Simulation summary

Formula	Method	Remark	Result
tetragonal molybdenum dioxide (101)/palmierite-type Ba3P2O8(0001) interface	r2SCAN+rVV10 with HSE06 band edges	this method failed a lab check: a barrier's change between two metals on one substrate	electron Schottky barrier 1.90 eV; hole Schottky barrier 5.16 eV
double perovskite Ca3WO6	DFT-r2SCAN	-	shear modulus G 70 GPa; Young's modulus of elasticity 177 GPa
Fm-3m KI(110) on R-3m KSmS2(10-14)	r2SCAN+rVV10 with HSE06 band edges	4f levels left out	barrier height for holes going from KI to KSmS2 -0.863 eV; barrier height for electrons going from KSmS2 to KI 0.756 eV
P-3m1 HfS2(0001) on F-43m ZnS(110), fit 3	r2SCAN+rVV10	-	work of separation 0.206 J/m²; shortest interatomic distance across the interface 3.34 Å; potential step due to the interface dipole -0.0172 eV